{"formula": "Ru(0001) (clean surface)", "case": "reaction Cu(dmap)2 → Cu(dmap)* + dmap* (Cu(dmap)2 = bis(1-dimethylamino-2-propoxo)copper), lateral cell area: 1.57 nm²", "xc": "RPBE//r2SCAN+rVV10", "remark": "not checked against measurements", "adsorbed-product state energy with respect to the isolated reactants (with annealing of the surface) [eV]": -1.23}
{"formula": "amorphous SiO2 with 4.1 OH per nm²", "case": "reaction CCTBA → Co2(CO)5(C6H10)* + CO (CCTBA = dicobalt hexacarbonyl tert-butylacetylene), 1.45 nm² cell, gas at 10 Pa", "xc": "transition-state theory on rev-vdW-DF2//r2SCAN+rVV10", "remark": "this method missed its lab check on sticking probabilities; an approximate top, which may be no true saddle; an unconfirmed saddle; one patch of a glass that a learned potential made; the saddle may be that of another motion; the slab has a lower form; with estimated vibrations", "common logarithm of the net per-site reaction rate in s⁻¹ at 150 °C, competition from other reactions ignored": -9.3, "common logarithm of the net per-site reaction rate in s⁻¹ at 250 °C, competition from other reactions ignored": -7.7, "common logarithm of the net per-site reaction rate in s⁻¹ at 350 °C, competition from other reactions ignored": -6.5, "common logarithm of the net per-site reaction rate in s⁻¹ at 450 °C, competition from other reactions ignored": -5.6}
{"formula": "Cu2O(100) with 5.6 bridging OH per nm² (a model of copper's native oxide), carrying the product of Ru(cymene)(chd) → C16H21Ru* + H* (by C-H scission, and then H2O leaves to the gas, taking the surface's OH with it)", "case": "reaction Ru(cymene)(C6H7)* + H2 → Ru(C6H7)(H2)* + cymene (with the co-reactant's H-H bond parted), 1.43 nm² cell, gas at 10 Pa", "xc": "transition-state theory on r2SCAN+rVV10", "remark": "not checked against measurements; a lower path may exist; crowded by its periodic images; from a constrained structure, not a true saddle; the precursor's own reaction is doubtful; with estimated vibrations", "common logarithm of the net per-site reaction rate in s⁻¹ at 150 °C, competition from other reactions ignored": -15.2, "common logarithm of the net per-site reaction rate in s⁻¹ at 250 °C, competition from other reactions ignored": -11.5, "common logarithm of the net per-site reaction rate in s⁻¹ at 350 °C, competition from other reactions ignored": -9.0, "common logarithm of the net per-site reaction rate in s⁻¹ at 450 °C, competition from other reactions ignored": -7.2}
{"formula": "wurtzite CoO(0001) with 5.7 bridging OH per nm² (a model of cobalt's native oxide)", "case": "reaction C6H11* + H2O → C6H12O + H* at a full inhibitor layer of 3-hexyne (bound by hexyne + H* → C6H11*; 2.8 per nm²), 1.40 nm² cell", "xc": "r2SCAN+rVV10", "remark": "this method missed its lab check on layers' densities and losses", "reaction energy to the adsorbed products, relative to the separated reactants [eV]": -0.26, "reaction energy including product desorption, relative to the separated reactants [eV]": 1.01, "energy required to desorb the gaseous product [eV]": 1.27}
{"formula": "Mo native oxide, modeled as a-MoO3 with 4.1 OH/nm²", "case": "reaction Ru(tmm)(CO)3 → Ru(tmm)(CO)2* + CO (Ru(tmm)(CO)3 = tricarbonyl(trimethylenemethane)ruthenium) at a full inhibitor layer of ethanol (bound by EtOH + OH* → C2H5O* + H2O; 3.4 per nm²), less one molecule per cell,, 1.46 nm² surface unit cell, gas-phase pressure of 10 Pa", "xc": "transition-state theory on optB88-vdW//r2SCAN+rVV10", "remark": "not checked against measurements; from a constrained structure, not a true saddle; one patch of a glass that a learned potential made; with estimated vibrations", "common logarithm of the net per-site reaction rate in s⁻¹ at 150 °C, competition from other reactions ignored": -7.4, "common logarithm of the net per-site reaction rate in s⁻¹ at 250 °C, competition from other reactions ignored": -5.9, "common logarithm of the net per-site reaction rate in s⁻¹ at 350 °C, competition from other reactions ignored": -4.9}
{"formula": "W(110) (clean surface)", "case": "reaction [C6H6N]* + MoO2Cl2 → Cl* + [C6H6N]MoO2Cl* at a full inhibitor layer of aniline (bound by aniline → C6H6N* + ½ H2; 2.7 per nm²), lateral cell area: 1.48 nm²", "xc": "rev-vdW-DF2//r2SCAN+rVV10", "remark": "not checked against measurements", "reaction energy to the adsorbed products, relative to the separated reactants [eV]": -0.63}
{"formula": "bare Cu(111)", "case": "reaction HfCl4 → HfCl3* + Cl* at a full inhibitor layer of acetic acid (bound by AcOH → C2H3O2* + ½ H2; 6.7 per nm²), 1.48 nm² cell, gas at 10 Pa", "xc": "transition-state theory on optB88-vdW//r2SCAN+rVV10", "remark": "not checked against measurements; from a constrained structure, not a true saddle; the inhibitors move aside, over an unknown barrier; the top may be a constrained point on the way into the layer; with estimated vibrations", "log10 of the backward rate constant (s⁻¹) at 250 °C": 0.1}
{"formula": "amorphous Si3N4 surface with 4.3 F atoms and 4.3 NH groups per nm²", "case": "reaction N-H* + Ru(EtCp)2 → N-Ru(EtCp)* + EtCpH (Ru(EtCp)2 = bis(ethylcyclopentadienyl)ruthenium), 1.16 nm² surface unit cell, gas-phase pressure of 10 Pa", "xc": "transition-state theory on rev-vdW-DF2//r2SCAN+rVV10", "remark": "this method missed its lab check on sticking probabilities; its edge-sharing tetrahedra may be unusually reactive; one patch of a glass that a learned potential made; the slab has a lower form", "log10 of the backward rate constant (s⁻¹) at 250 °C": 5.0}
{"formula": "disordered RuO2 on Ru(0001) with an OH density of 3.8 nm⁻² (ruthenium native-oxide model)", "case": "reaction RuCpEt(CO)2 → Ru(C5H5)(CO)2* + Et* (RuCpEt(CO)2 = dicarbonyl(cyclopentadienyl)(ethyl)ruthenium), lateral cell area: 1.57 nm²", "xc": "RPBE//r2SCAN+rVV10", "remark": "r2SCAN+rVV10 missed its lab check on barriers; its electronic state is in doubt; one patch of a glass that a learned potential made", "activation barrier from the adsorbed state [eV]": 1.51, "saddle-point energy relative to the isolated reactants [eV]": 1.99}
{"formula": "a-HfO2 (6.7 OH/nm²)", "case": "reaction [C8H11O2Si]* + HfCp(NMe2)3 → NMe2* + [C8H11O2Si]Hf(C5H5)(NMe2)2* (HfCp(NMe2)3 = (cyclopentadienyl)tris(dimethylamido)hafnium) at a full inhibitor layer of trimethoxy(phenyl)silane (bound by SiPh(OMe)3 + H* → SiC8H11O2* + CH4O; 2.5 per nm²), 1.19 nm² surface unit cell, gas-phase pressure of 10 Pa", "xc": "transition-state theory on optB88-vdW//r2SCAN+rVV10", "remark": "not checked against measurements; from a constrained structure, not a true saddle; one patch of a glass that a learned potential made; with estimated vibrations", "Ea(from adsorbed state, 250 °C) in the Arrhenius rate law [eV]": 4.11, "lg(k/s⁻¹) for the reaction starting from the adsorbed state, 250 °C": -31.5, "log10 of the reaction probability at 250 °C": -41.4}
{"formula": "Co(0001) (clean surface)", "case": "MoCl5 adsorbed on a full inhibitor layer of butylphosphonic acid (bound by BuPO3H2 → PC4H10O3* + ½ H2; 5.4 per nm²), less one molecule per cell,, lateral cell area: 1.47 nm²", "xc": "rev-vdW-DF2//r2SCAN+rVV10", "remark": "not checked against measurements; it binds more strongly between the inhibitors; the adsorbed precursor is ionized, so this holds only at about one per cell", "molecular adsorption energy, E(surface + molecule) − E(surface) − E(molecule) [eV]": -1.18}
{"formula": "clean amorphous Al2O3", "case": "reaction Ru(tmm)(CO)3 → RuC7H6O3* (in which its C bonds to the surface's O; Ru(tmm)(CO)3 = tricarbonyl(trimethylenemethane)ruthenium), lateral cell area: 1.11 nm²", "xc": "rev-vdW-DF2//r2SCAN+rVV10", "remark": "r2SCAN+rVV10 missed its lab check on barriers; one patch of a glass that a learned potential made; the adsorbed molecule has a nearly broken bond", "activation barrier from the adsorbed state [eV]": 0.66}
{"formula": "pristine (100) surface of TiN", "case": "Mo(CO)6 adsorbed on a full inhibitor layer of octylphosphonic acid (bound by OctPO3H2 → PC8H18O3* + ½ H2; 5.0 per nm²), less one molecule per cell,, lateral cell area: 1.78 nm²", "xc": "transition-state theory on rev-vdW-DF2//r2SCAN+rVV10", "remark": "not checked against measurements; with estimated vibrations", "log10 of the rate coefficient for molecular desorption in s⁻¹ at 150 °C": 12.5}
{"formula": "Si(100)-2×1:H, with a single H on every dimer atom", "case": "reaction Si-H* + Hf(OiPr)4 → Si-Hf(OiPr)3* + iPrOH (Hf(OiPr)4 = tetraisopropoxohafnium), 2.36 nm² surface unit cell, gas-phase pressure of 10 Pa", "xc": "transition-state theory on r2SCAN+rVV10", "remark": "this method missed its lab check on sticking probabilities; with estimated vibrations", "common logarithm of the net per-site reaction rate in s⁻¹ at 150 °C, competition from other reactions ignored": -8.6, "common logarithm of the net per-site reaction rate in s⁻¹ at 250 °C, competition from other reactions ignored": -7.4, "common logarithm of the net per-site reaction rate in s⁻¹ at 350 °C, competition from other reactions ignored": -6.6, "common logarithm of the net per-site reaction rate in s⁻¹ at 450 °C, competition from other reactions ignored": -6.0}
{"formula": "(110)-oriented Mo with a (2×1) superstructure of O in threefold hollows (one O per two surface Mo atoms)", "case": "reaction Ru(tmm)(CO)3 → Ru(CO)3* + tmm* (Ru(tmm)(CO)3 = tricarbonyl(trimethylenemethane)ruthenium), lateral cell area: 1.12 nm²", "xc": "r2SCAN+rVV10", "remark": "this method missed its lab check on barriers; a lower, reacted state exists; crowded by its periodic images", "activation barrier from the adsorbed state [eV]": 0.45}
{"formula": "amorphous WO3 with 4.1 OH per nm² (a model of tungsten's native oxide), carrying the product of O-H* + RuCpEt(CO)2 → O-Ru(C5H5)(CO)2* + C2H6", "case": "reaction Ru(C5H5)(CO)2* + H2 → RuH(CO)2* + CpH, lateral cell area: 1.46 nm²", "xc": "HSE06-D3(BJ)//r2SCAN+rVV10", "remark": "not checked against measurements; one patch of a glass that a learned potential made; other bonds change too; the precursor's own reaction is doubtful", "reaction energy to the adsorbed products, relative to the separated reactants [eV]": 0.95, "energy required to desorb the gaseous product [eV]": 0.04}
{"formula": "distorted bare cubic TaN(100) surface", "case": "reaction Ta(NMe2)5 → Ta(NMe2)4* + NMe2* (Ta(NMe2)5 = pentakis(dimethylamido)tantalum) at a full inhibitor layer of bis(dimethylamino)dimethylsilane (bound by SiMe2(NMe2)2 → SiC4H12N* + C2H6N*; 1.3 per nm²), 1.54 nm² surface unit cell, gas-phase pressure of 10 Pa", "xc": "transition-state theory on r2SCAN+rVV10", "remark": "not checked against measurements; a product has no bond to the surface, and might desorb; from a constrained structure, not a true saddle; its electronic state is in doubt; the ideal slab's distortion is peculiar to this cell; with estimated vibrations", "log10 of the backward rate constant (s⁻¹) at 250 °C": 3.2}